beta-SiC, Si self-interstitial (Si_{i}), 3C polytype, charge 0, C2v symmetry, local vibrational mode: the 3rd highest of 4, mostly of atoms other than the defect's Si, in a phonon gap by PBEsol at r2SCAN's lattice (remark: its lab check passed, but had no case like this) -> harmonic wavenumber 680 cm-1
pristine Ru(0001) slab, band of the bend of SiH bonded to three Ru (mixed with the antisymmetric stretch of H bonded to Ru and Si; symmetric stretch of H bonded to Ru and Si; the highest in wavenumber of 3 such; one mode per cell) at the reacting site before the step Cl* + SiH3* → SiH3Cl (earlier: SiH3Cl dissociates at its bond to Cl), computational cell 1.0 nm² in area by rev-vdW-DF2 (remark: such values missed their lab check in r2SCAN+rVV10) -> harmonic wavenumber 682 cm-1
pristine (0001) facet of alpha-Al2O3, band of the rock of CH3 bonded to Si (the higher in wavenumber of 2 such; 2 modes per cell) at the reacting site after the step SiMe2(NMe2)2 → SiMe2(NMe2)* + NMe2*, computational cell 1.4 nm² in area by r2SCAN+rVV10 (remark: such values missed their lab check in r2SCAN+rVV10; other bonds also changed, which the equation doesn't show; the product may have lower forms) -> harmonic wavenumber (intensity-weighted mean) 866 cm-1
OH-terminated amorphous SiO2 (4.1 OH nm⁻²), band of the Si-O stretch of OH bonded to Mo and Si (mixed with the Si-O stretch of OH bonded to Si; one mode per cell) at the reacting site before the step O-H* + O-MoOCl3* → (O)2MoOCl2* + HCl (earlier: MoOCl4 binds at O-H and loses Cl as HCl), computational cell 1.5 nm² in area by rev-vdW-DF2 (remark: such values missed their lab check in r2SCAN+rVV10; one small patch, and a learned potential made the glass) -> harmonic wavenumber 873 cm-1
clean Ge(001)-2×1, band of the scissor of BH2 bonded to two Ge (one mode per cell) at the reacting site after the step BH3(g) → BH2* + H* (at the two atoms of one dimer (bare Ge and bare Ge)), 2.6 nm² cell by r2SCAN+rVV10 (remark: other bonds also changed, which the equation doesn't show; the product may have lower forms) -> harmonic wavenumber 1070 cm-1, harmonic wavenumber with D in place of H 803 cm-1
β-Si3N4(0001) with 6.0 NH2/nm² and 6.0 NH/nm², band of the bend of CH bonded to two C and Ru (the 4th highest in wavenumber of 4 such; 5 modes per cell) at the reacting site after the step N-H* + RuCp2 → N-Ru(C5H5)* + CpH, computational cell 1.5 nm² in area by rev-vdW-DF2 (remark: such values missed their lab check in r2SCAN+rVV10; the product may have lower forms) -> harmonic wavenumber (intensity-weighted mean) 829 cm-1
otherwise H-covered Si(110), band of the antisymmetric stretch of H bonded to B and Ge (one mode per cell) at the reacting site after the step B2H6(g) → BH3* + BH3(g) (at two bonded surface atoms (bare Ge and bare Ge)), 1.3 nm² cell by rev-vdW-DF2 (remark: the product may have lower forms) -> harmonic wavenumber 1289 cm-1
clean Si0.5Ge0.5(001)-2×1, gain peak (mostly the Si-H stretch of SiH bonded to two Ge and Si) in the infrared difference spectrum (after less before, reacting groups only, field normal to the surface, 20 cm-1 line width) of the step GeH4(g) → GeH3* + H* (at the two atoms of one dimer (bare Si and bare Si)), 2.5 nm² cell by r2SCAN+rVV10 (remark: the product may have lower forms) -> harmonic wavenumber 2153 cm-1